* Sc2Bi3SbTe9 (P1, #1), neutral Te vacancy (site 6 of 9), 30-site supercell, all Δμ = 0 relative to the elemental phases: SevenNet-0+D3(BJ) (machine-learned potential) defect formation enthalpy ΔHf 1.42 eV
* TiCuAl (P-6m2), (11-20) surface, 8.4 Å film: LDA calculated Eg 0.00 eV
* HfMoN2 (P-6m2, #187), neutral Mo-on-Hf antisite, 32-site supercell, all Δμ = 0 relative to the elemental phases: PET-OMat-S (machine-learned potential) defect formation enthalpy ΔHf 2.77 eV
* Y5CN4 (R-3m, #166), neutral Y vacancy (site 1 of 3), periodic cell with 30 atoms: r²SCAN mean outward relaxation of the nearest neighbours around the defect 0.217 Å, maximum host-atom displacement 0.217 Å
* ZrTi2In5 (I4/mmm), (100) surface, 8.5 Å film: r²SCAN E_surf 1.25 J m-2
* Ba5LaO6 (C2/m), neutral Ba vacancy (site 2 of 3), 36-atom cell, from the pure elements: SevenNet-l3i5 (machine-learned potential) defect formation enthalpy ΔHf 0.45 eV
* double perovskite barium lutetium tantalate, Y replacing Ba, 1 in every 8 substituted: r2SCAN+SOC substitution energy 1.82 eV
* Ca5Pb3 (P63/mcm), (10-11) surface, 13.0 Å film: HSE06 work function φ 2.75 eV
* zincblende zinc telluride (110) surface, 12.8 Å thick film: PBEsol conduction band minimum below the vacuum level 3.47 eV [measured: ZnTe (F-43m): electron affinity = 3.5 eV (approximate value)]
* Ti3NbMoAl3 (P4mm, #99), Ge replacing Al (next to 4 Al, 4 Nb and 4 Ti), 1 in every 12 substituted: r²SCAN substitution energy -0.54 eV
* Pt8Ag4Se15S (Pm, #6): rev-vdW-DF2 DOS within ~0.4 eV of EF 0.451 states/eV per atom
* Ge2Sb2Se5 (P-3m1, #164), nanosheet, 2L: HSE06@PBE calculated Eg 0.55 eV
* Ti4SnSiN2 (P-6m2, #187), B replacing N, 1 in every 8 substituted: r²SCAN length of lattice vector a 3.069 Å, c 13.19 Å, ⟨d⟩ from the doped site to its 6 NNs 2.151 Å, per-atom volume change ΔV/V0 1.279 %
* Cd3Zn2S3Te2 (Cm), (010) surface, 8.3 Å film: r²SCAN valence band maximum below the vacuum level 5.92 eV
* Ti4RuPd (101) surface (P4/mmm, #123), 11.7 Å thick film: WC (remark: doubtful: it includes the strain energy of another functional's geometry) E_surf 2.55 J m-2
* Co5NiAl6 (P2/m, #10): r²SCAN length of lattice vector a 6.349 Å, b-axis length 2.820 Å, c 8.014 Å, ρ_calc 6.297 g/cm³, average nearest-neighbour interatomic distance 2.442 Å, lattice angle β of the conventional cell 108.7 degrees